DFT results

Ga2Al6N7P [P3m1], neutral Al vacancy (site 5 of 6), 48-atom cell, from the pure elements
functional: PET-OMAD-S (machine-learned potential)
ΔEf: 0.64 eV

trigonal Hf2Zr2NbS10 [P-3m1, No. 164], neutral S_Zr, 45-atom cell, from the pure elements
functional: optB88-vdW
remark: doubtful: it includes the strain energy of another functional's geometry
ΔEf: 6.36 eV

MoIr5Al4 [P4/mmm], neutral Ir vacancy (site 3 of 3), 40-atom cell, from the pure elements
functional: HSE06
remark: doubtful: it includes the strain energy of another functional's geometry
ΔEf: 1.95 eV

triclinic IrBiSb [P-1, No. 2], neutral Sb_Bi, 36-atom cell, from the pure elements
functional: LDA
remark: doubtful: it includes the strain energy of another functional's geometry
ΔEf: -0.42 eV

orthorhombic Sc5Sb4Se [Immm, No. 71], neutral Se_Sb (site 2 of 2), 30-atom cell, from the pure elements
functional: PET-OMat-S (machine-learned potential)
ΔEf: -1.25 eV

orthorhombic BaAg2AlSe4 [I222, No. 23], neutral V_Al, 32-atom cell, from the pure elements
functional: SevenNet-l3i5 (machine-learned potential)
ΔEf: 3.81 eV

monoclinic ZrV6Sn4 [C2/m, No. 12], neutral v_Sn (12-fold site), 33-atom cell, from the pure elements
functional: PET-MAD-S 1.6 (machine-learned potential)
ΔEf: 3.09 eV

PdNi2Sn4 [R-3m], neutral Sn vacancy (10-fold site), 28-atom cell, from the pure elements
functional: HSE06
remark: doubtful: it includes the strain energy of another functional's geometry
ΔEf: 1.54 eV

trigonal La2Pd6Zn [P-3m1, No. 164], neutral V_La, 27-atom cell, from the pure elements
functional: PET-MAD-S 1.6 (machine-learned potential)
ΔEf: 4.76 eV

PbCdSnS3 [P3m1], neutral S-on-Pb antisite, 24-atom cell, from the pure elements
functional: vdW-DF-C09
remark: doubtful: it includes the strain energy of another functional's geometry
ΔEf: 2.20 eV

tetragonal Al2PAs [P-4m2, No. 115], neutral V_P, 32-atom cell, from the pure elements
functional: PBEsol
remark: doubtful: the cell's symmetry or starting geometry may have kept it from a lower structure
ΔEf: 4.21 eV

La2AsSe [I41/amd], neutral Se vacancy, 32-atom cell, from the pure elements
functional: LDA
remark: doubtful: it includes the strain energy of another functional's geometry
ΔEf: 4.85 eV

HfGaAl2 [I4/mmm], neutral Hf-on-Al antisite, 36-atom cell, from the pure elements
functional: PBEsol
ΔEf: 1.18 eV

cubic NiGaSn [F-43m, No. 216], neutral O_i, 24-atom cell, from the pure elements
functional: r²SCAN+rVV10
ΔEf: 1.35 eV

Hf3Zr3ZnBi2 [P31m], neutral Bi-on-Zr antisite, 27-atom cell, from the pure elements
functional: PET-OMat-S (machine-learned potential)
ΔEf: 1.85 eV

triclinic PtBr2I2 [P-1, No. 2], neutral V_I (site 1 of 2), 30-atom cell, from the pure elements
functional: BEEF-vdW
remark: doubtful: it includes the strain energy of another functional's geometry
ΔEf: 1.47 eV

hexagonal CrSnO2 [P6_3/mmc, No. 194], neutral V_Sn, 32-atom cell, from the pure elements
functional: LDA
remark: doubtful: it includes the strain energy of another functional's geometry
ΔEf: 0.94 eV

rhombohedral BNT [R3, No. 146], neutral V_Na, 40-atom cell, from the pure elements
functional: PBEsol
ΔEf: 4.41 eV

cubic ZrNi4Ag [F-43m, No. 216], neutral V_Zr, 24-atom cell, from the pure elements
functional: PBEsol
ΔEf: 5.37 eV

Zr4P3S [R-3m], neutral P-on-S antisite, 32-atom cell, from the pure elements
functional: MACE-MPA-0 (machine-learned potential)
ΔEf: 0.06 eV

orthorhombic ZrGaAl [Pnma, No. 62], neutral Al_Zr, 24-atom cell, from the pure elements
functional: HSE06
remark: doubtful: it includes the strain energy of another functional's geometry
ΔEf: 3.20 eV

rhombohedral YSc6InN8 [R3m, No. 160], neutral V_N (site 1 of 8), 48-atom cell, from the pure elements
functional: BEEF-vdW
remark: doubtful: it includes the strain energy of another functional's geometry
ΔEf: 3.23 eV

hexagonal CeRhPb [P-62m, No. 189], neutral V_Rh (next to 6 Ce and 3 Pb), 27-atom cell, from the pure elements
functional: PBEsol
ΔEf: 1.64 eV

trigonal LaAgCdP2 [P3m1, No. 156], neutral Cd_P (next to 1 Ag, 3 Cd and 3 La), 30-atom cell, from the pure elements
functional: r2SCAN
ΔEf: 3.10 eV

anti-CdCl2-type yttrium hypocarbide, neutral V_Y, 36-atom cell, C-rich
functional: MACE-MPA-0 (machine-learned potential)
ΔEf: 2.61 eV

Hf6GaBi2 [P-62m], neutral Bi vacancy, 27-atom cell, from the pure elements
functional: MACE-MPA-0 (machine-learned potential)
ΔEf: 2.85 eV

tetragonal ZrPd14Sn [P4/mmm, No. 123], neutral O_i, 32-atom cell, from the pure elements
functional: PBEsol
ΔEf: 0.11 eV

orthorhombic IrIn3 [Cmcm, No. 63], neutral V_In (3-fold site), 24-atom cell, In-rich
functional: PBEsol
ΔEf: 1.56 eV

tetragonal Ca2BiAs [P4/mmm, No. 123], neutral Bi_i, 32-atom cell, from the pure elements
functional: HSE06
remark: doubtful: it includes the strain energy of another functional's geometry
ΔEf: 2.14 eV

monoclinic TiWAl6 [C2/m, No. 12], neutral N_i, 24-atom cell, from the pure elements
functional: rev-vdW-DF2
remark: doubtful: it includes the strain energy of another functional's geometry
ΔEf: -0.06 eV

InTe [Fm-3m], neutral In vacancy, 32-atom cell, In-rich
functional: LDA
remark: doubtful: it includes the strain energy of another functional's geometry
ΔEf: 0.85 eV

cubic Ba4LaSn3O12 [Im-3m, No. 229], neutral Ar_i, 40-atom cell, from the pure elements
functional: PBEsol
ΔEf: 4.47 eV